| crystal | symmetry | case | functional | remark | result |
|---|---|---|---|---|---|
| amorphous InGaZnO4 with a low mass density of 4.75 g cm⁻³ | - | Ga atom (bonded to 4 O at 1.82 to 1.86 Å), defect-free, quenched sample 2 | r²SCAN with semicore states | such values missed their lab check; a learned potential made the glass | ⁷¹Ga NMR quadrupolar coupling parameter C_Q -17.9 MHz |
| a free-standing (111) film of 5 cation layers cut from cubic (fluorite, Fm-3m) CeO2 | - | with 7 H2O taken up on each face per 51 Å² cell | PBEsol on r²SCAN+rVV10 geometries | the same calculation in r2SCAN+rVV10 missed its lab check | surface formation energy (mean of both faces, relative to the crystal and free H2O at 0 K) -0.82 J m-2; binding energy per adsorbed H2O relative to the pristine film (negative for favorable binding) -0.747 eV |
| 4H-carborundum | - | phosphorus-vacancy pair (PSi–VSi), 4H polytype, charge 0, spin 3/2, on the hexagonal site of Si and the quasi-cubic site of Si, about Cs symmetry, nucleus: Si with 4 C at 1.84 to 1.91 Å, 1.84 Å from the atom with the most spin, mean of 2 alike | DD-PBE0 on HSE06 geometries | the isotropic part lacks core polarization | isotropic part of the ²⁹Si hyperfine tensor 9.26 MHz; silicon-29 dipolar hyperfine coupling constant (A∥ − A_iso)/2 -0.25 MHz |
| O vacancy in the near-interface region of amorphous HfO2 on a single WSe2 layer | - | 5.0 Å into the amorphous HfO2 from interface 2, at a site bonded to 3 Hf | HSE06+D3(BJ) | one site in one model; the defect moves or rebonds away from this site | total spin moment in charge state +2 0.00 μ_B; minimum Hf–Hf distance across the vacancy (q = +2) 3.57 angstrom |
| Si:HfO2, tetragonal P42/nmc, 3.12% cation-site substitution with 3.12% O-site vacancies that are not charge-compensated | - | stress-free, one quasi-random Hf31SiO62 cell | DFT-r2SCAN | not checked against measurements; the tetragonal cell is distorted, and is tetragonal only on average; the cell is held, and may deform if free; the atoms moved further after the cell was relaxed, which leaves some stress | ε∞ (mean) 4.97 |
| clean Ru(0001) | - | reaction HfCp(NMe2)3 → C11H22HfN3* + H* (by C-H scission; HfCp(NMe2)3 = (cyclopentadienyl)tris(dimethylamido)hafnium) at a full inhibitor layer of benzotriazole (bound by benzotriazole → C6H5N3*; 1.9 per nm²), less one molecule per cell,, 1.57 nm² cell, gas at 10 Pa | transition-state theory on r²SCAN+rVV10 | not checked against measurements; a spectator ligand has slipped on or left its metal; with estimated vibrations | kB T² d ln k/dT for the reaction from the adsorbed state at 250 °C 0.46 eV; log10 of the pre-exponential factor for the reaction from the adsorbed state in s⁻¹ at 250 °C 13.1; log10(k/s⁻¹) from the adsorbed state at 250 °C 8.6; log10 of the back-reaction rate constant in s⁻¹ at 250 °C 3.6; log10 of the reactive uptake coefficient at 250 °C 0.0 |
| tantalum monophosphide (TaP) | I41md | free-standing [100] nanowire (d = 0.98 nm), 16 atoms per repeat, as Ta8P8 | RPBE on rescaled r²SCAN geometries | - | highest atom-resolved magnetic moment 0.37 μ_B; min. on-site moment μ_min (negative if antiparallel to μ_max) -0.02 μ_B; net total of the atom-resolved magnetic moments (16-atom cell) 0.60 μ_B |
| amorphous Si3N4 with 4.3×10¹⁴ cm⁻² NH2 and 4.3×10¹⁴ cm⁻² NH | - | MoCl5 adsorbed on a full inhibitor layer of dichlorodimethylsilane (bound by SiMe2Cl2 + H* → SiC2H6Cl* + HCl; 2.6 per nm²), 1.16 nm² cell | r²SCAN+rVV10 | its electronic state is in doubt; one patch of a glass that a learned potential made; the slab has a lower form | nearest-neighbor distance from the molecule's Cl to inhibitor H 2.69 angstrom; vertical distance of the precursor's Mo above the undisturbed layer's highest heavy atom 2.2 angstrom; net molecular charge in the adsorbed state (Bader partitioning) -0.23 e |
| cleavage of the ReCl–O bond in gas-phase ReOCl | - | - | PBE0-D3(BJ)//ωB97X-D3(BJ) | not checked against measurements; a ground state's spin is unsure | BDE(0 K) 6.57 eV |
| 4H-SiC (P63mc) with a substitutional In concentration of 3.0×10²¹/cm³ (6.25% of C lattice sites) | - | periodic array of neutral dopants, site beside 4 Si (hexagonal), at the undoped r2SCAN lattice, site symmetry 3m, no spin-orbit coupling | HSE06 on r²SCAN geometries | not checked against measurements; another form is close in energy, and other methods may prefer it | calculated mean energy of the minority-spin In p level in the gap (above the valence band edge) 2.00 eV; calculated bottom of the minority-spin In p level in the gap (above the valence band edge) 1.91 eV; calculated top of the minority-spin In p level in the gap (above the valence band edge) 2.08 eV; filling of the minority-spin In p level in the gap 100 %; share on In of the minority-spin In p level in the gap 34 % |
| free-standing (111) slab of polar orthorhombic (Pca21) HfO2 with 8 cation layers | - | polar axis c, with 4 × (O replaced by 2 F) on each face per 45 Å² cell | one-shot HSE06 on r²SCAN+rVV10 orbitals and geometries | not checked against measurements; includes the effect of the field from its faces' net charge | slab excess energy over the bulk crystal and isolated HF and H2O at 0 K, divided by the combined area of both faces -0.751 J m-2; ΔE vs. bulk m-phase (P21/c) and free HF and H2O at 0 K -59.7 meV per cation; ΔE per O → 2 F exchange vs. the bare slab (HF in, H2O out, negative if favorable) -1.545 eV |
| α-aluminium oxide | R-3c | magnesium-hydrogen pair (Mg_Al–H_i), charge +1, spin 1/2, about C1 symmetry, nucleus: Al with 6 O at 1.85 to 1.95 Å, 1.92 Å from the atom with the most spin | DFT-HSE06 | this charge is never the stable one | e²qQ/h of ²⁷Al 3.97 MHz; EFG asymmetry parameter η 0.68; Voronoi spin population of the atom -0.005 electrons; atomic s spin population ρs (PAW sphere) -0.002 electrons; integrated p spin density inside the atomic PAW sphere -0.004 electrons; d-projected spin magnetization within the atom's PAW sphere -0.001 electrons |
| amorphous Si2N2O | - | one Kr atom, at one cell's bottleneck, in a ring of 6 Si, 5 N and 1 O atoms, centred 1.72 Å from the nearest atom of the undisturbed glass, closest contact Kr to Si 2.35 Å | transition-state theory on r²SCAN+rVV10 | not checked against measurements; a learned potential made the glass; bonds of the glass change; uncertain by an order of magnitude or more; a real film may be far more permeable | log10 permeability coefficient (mol m⁻¹ s⁻¹ Pa⁻¹) for that cell at 25 °C, dilute gas -124.3; log10 permeability coefficient (mol m⁻¹ s⁻¹ Pa⁻¹) for that cell at 200 °C, dilute gas -83.8; log10 permeability coefficient (mol m⁻¹ s⁻¹ Pa⁻¹) for that cell at 400 °C, dilute gas -63.3; log10 permeability coefficient (mol m⁻¹ s⁻¹ Pa⁻¹) for that cell at 900 °C, dilute gas -42.5 |
| strained Si0.75Ge0.25(001)-(2×1):H, lattice-matched in plane to Si (−1.0%), with the reaction site excluded from the H coverage | - | reaction SiHCl3(g) → SiHCl2* + Cl* (dissociative adsorption) at the two atoms of one dimer (bare Ge and bare Ge), 2.36 nm² cell | transition-state theory on HSE06-D3(BJ)//r²SCAN+rVV10 | r2SCAN+rVV10 missed its lab check on barriers; one random arrangement of the alloy | decadic logarithm of the rate per available site in 1/s, from the gas phase over the barrier, at 1 Torr and 400 °C 1.5; decadic logarithm of the rate per available site in 1/s, from the gas phase over the barrier, at 1 Torr and 600 °C 1.5; decadic logarithm of the rate per available site in 1/s, from the gas phase over the barrier, at 1 Torr and 800 °C 1.5; decadic logarithm of the rate per available site in 1/s, from the gas phase over the barrier, at 1 Torr and 1000 °C 1.5; log10 of the rate coefficient in s⁻¹ for crossing the barrier out of the adsorbed state at 400 °C 8.8; log10 of the rate coefficient in s⁻¹ for crossing the barrier out of the adsorbed state at 600 °C 9.5 |
| Si(100)-(2×1), with one H on each dimer atom | - | reaction Si-H* + Ru(cymene)(chd) → Si-Ru(cymene)(chd·H)* (Ru(cymene)(chd) = (1,3-cyclohexadiene)(p-cymene)ruthenium), 1.18 nm² cell | r²SCAN+rVV10 | the path runs on past a lower product | length of the new H-C bond in the product 1.23 angstrom; length of the new Ru-Si bond in the product 2.44 angstrom |
| (2×1)-reconstructed Si0.5Ge0.5(100) with each dimer atom capped by one H | - | reaction Si-H* + BuSH → Si-SBu* + H2 (BuSH = butanethiol), 1.22 nm² cell, gas at 10 Pa | transition-state theory on rev-vdW-DF2//r²SCAN+rVV10 | not checked against measurements; one random arrangement of the alloy | common logarithm of k_des in s⁻¹ for the volatile product at 250 °C 12.3 |